Calculated properties

Formula	System	Theory	Remark	Result
Os2Al3-type Ru2Al3(110) / Mg-type Ru(0001), 4 atomic planes / Os2Al3-type Ru2Al3(110) junction	bottom/middle/top, surface cell ratio 3:15:3, ε_max = 2.3%, in-plane rotation of close-packed rows between adjacent crystals 25° (lower interface), 25° (upper interface)	GGA-PBEsol	the same calculation in r2SCAN missed its lab check; an idealized interface	work of adhesion (between the lower Ru2Al3 and the Ru) 4.27 J/m²
C40 VSi2(0001) / 4 atomic planes of hcp Ru(0001) / C40 VSi2(0001) junction	layers bottom-up, 1:3:1 surface cells, max. strain 2.2%, close-packed directions parallel	r²SCAN	this method missed its lab check; an idealized interface	work of adhesion (between the lower VSi2 and the Ru) 4.75 J/m²